Calculated properties

Formula, Space group, System, Theory, Remark, Highest phonon wavenumber at q = 0 (without LO–TO splitting) [1/cm]
tetragonal NiAu4In, P4/mmm, on the lattice of NiAu4Ag, DFT (r2SCAN), without LO-TO splitting, 221
monoclinic Mg2HgO3, C2/c, -, DFT-PBEsol, without LO-TO splitting, 498
tetragonal Ba3Ti2S7, I4/mmm, at 0.5 GPa, DFT (r2SCAN), without LO-TO splitting, 332
tetragonal CaMgPH, P4/nmm, -, LDA+SOC, without LO-TO splitting, 948
tetragonal CaYS2, P4/mmm, -, DFT (LDA), without LO-TO splitting, 319
Heusler NbRu2Al, -, +1.5% biaxial strain in the (001) plane, rev-vdW-DF2, without LO-TO splitting, 300
monoclinic Ge2BiAsTe5, Cm, -, DFT-PBEsol, without LO-TO splitting, 173
trigonal Ga2B4As3Bi3, P3m1, -, DFT-PBEsol, without LO-TO splitting, 636
Nb2IrCo3, R-3m, on the lattice of Zr2IrCo3, DFT (r2SCAN), "doubtful: the cells may be in different spin or electronic states, so their differences needn't come from the stated change; without LO-TO splitting", 324
tetragonal LaMnGa, P4/nmm, -, hybrid DFT (HSE06), not the ground state; doubtful; without LO-TO splitting, 185
ThSi2-type yttrium disilicide, I4_1/amd, +3% uniaxial strain along [100], DFT (r2SCAN), without LO-TO splitting, 430
orthorhombic Al3AsSb2, Imm2, at 4.5 GPa, DFT (r2SCAN), without LO-TO splitting, 376
tetragonal ordered In0.5Ga0.5Sb, P-4m2, +1.8% shear strain between [110] and [001], PET-MAD-S 1.6 (machine-learned potential), without LO-TO splitting, 212
wurtz-stannite Ag2CdSiS4, -, +1.6% biaxial strain in the (010) plane, PET-OMAD-S+D3(BJ) (machine-learned potential), without LO-TO splitting, 525
orthorhombic W2IrNi, Pmm2, "+3% uniaxial strain along [100], other dimensions held", PET-OMat-S (machine-learned potential), without LO-TO splitting, 196
monoclinic Zr5Mo, C2/m, -, DFT-PBEsol, without LO-TO splitting, 197